Task: estimate the r2SCAN meta-GGA result for RhTa2Ti (P4mm).
Answer: unscreened plasma energy of free electrons 5.21 eV, least unscreened plasma energy over polarisations 3.63 eV, lowest plasmon 16.43 eV, plasmonic quality −ε1/ε2 at 633 nm 0.33, sunlight absorbed by an opaque piece 36 % and daylight through a 10 nm film 24 %

Q: What does r2SCAN meta-GGA give for Ag5Ca4Mg2 (Ibam)?
A: The mean Bader basin volume (Ca) is 15.5 Å³, the mean Bader basin volume (Mg) is 8.8 Å³ and the mean Bader basin volume (Ag) is 36.9 Å³.

Q: What does r2SCAN meta-GGA give for Ag3Bi3GeS8 (R-3m)?
A: The formation energy is -0.3 eV per atom.

Task: estimate the r2SCAN meta-GGA result for InNb8 (I4/mmm).
Answer: shear modulus 36.2 GPa, Young's modulus 101 GPa, Poisson ratio 0.40, density 8.58 g/cm³, hydrostatic bulk modulus 164 GPa and universal anisotropy index 0.97

Task: estimate the r2SCAN+rVV10 result for Bi2CuScSe5 (Cmc2_1).
Answer: field gradient Vzz (Cu) 1.01 ×10²¹ V/m², field gradient's asymmetry (Cu) 0.91, quadrupole coupling size (Cu) 5.36 MHz, highest NQR line (Cu) 3.03 MHz, field gradient Vzz (Sc) 0.79 ×10²¹ V/m² and field gradient's asymmetry (Sc) 0.49

Task: estimate the r2SCAN meta-GGA result for Fe3Ni12Ru (P4/mmm).
Answer: formation energy -0.1 eV per atom

Task: estimate the r2SCAN meta-GGA result for Ir4LiSi3Th2 (P-4m2).
Answer: absorption of a small sphere in water (400 to 700 nm) 11 μm²/μm³ and absorption of a small sphere in water (700 to 1350 nm) 4.9 μm²/μm³

Task: estimate the HSE06 hybrid DFT result for Br8Na2V3 (R-3m).
Answer: calculated band gap 4.0 eV